Computed values

RPBE+D3(BJ) gives a sphalerite zinc telluride(110) slab (film 8.7 angstroms in thickness) a CBM depth below vacuum of 3.31 eV. When ZnTe (cubic, F-43m) is measured, the electron affinity is 3.5 eV.
RPBE predicts that a KAg2SbTe4(100) slab in I-42m, tetragonal (film 11.0 angstroms in thickness) has a CBM depth below vacuum of 3.95 eV.
PW91 gives a (001) surface slab of TiSi2 (titanium disilicide) (~9 Å thick) a work function φ of 3.69 eV.
PBE0 gives Bi4SeS5 in Pm a computed electronic band gap of 1.63 eV.
PW91 gives LiSbSe2 in P21/m a formation energy of -0.63 eV/atom.
DFT-PBEsol gives a neutral vacancy on the carbon sublattice (site 4 of 6) in SnSiC2 in P3m1, trigonal (36-atom supercell, referenced to the pure elements) an E_form of -0.05 eV.
DFT-PBEsol predicts that a GaAl4PSb4(11-20) slab in R3m, rhombohedral (film 8.5 angstroms in thickness) has a CBM depth below vacuum of 4.24 eV.
DFT-PBEsol predicts that a MoAlB MAB phase(001) slab in Cmcm, orthorhombic (film 9.3 angstroms in thickness) has a work function φ of 4.41 eV.